DFT results

At the HSE06 on r2SCAN geometries level, substitutional Al on the Si site at a pure-edge threading dislocation (b = a) in SiC (silicon carbide) (space group P6₃mc) (4H, Burgers vector b = 1/3⟨11-20⟩, dislocation line ∥ [0001], (11̄00) glide plane, most stable core found, one defect every 10.1 Å along the dislocation) (remark: the same calculation in r2SCAN missed its lab check in Si; may not be converged with the cell's size; a better reconstructed core would probably bind less) shows a binding energy to the dislocation (positive = attractive) at a Fermi level 0.97 eV above the VBM of 1.71 eV and a binding energy to the dislocation (positive = attractive) at a Fermi level 1.89 eV above the VBM of 1.34 eV.
According to RPBE on PBEsol geometries, substitutional W on the Mo site at the 1/2⟨111⟩ screw dislocation in Mo (molybdenum) (space group Im3̄m) (Burgers vector b = 1/2⟨111⟩, ξ = ⟨111⟩, linear defect density of 1 per 8.1 Å) (remark: the same calculation in r2SCAN missed its lab check in other metals; only the best place tried, as it's hardly bound or is repelled) has a dislocation binding energy Eb (Eb > 0 means attraction) of 0.00 eV.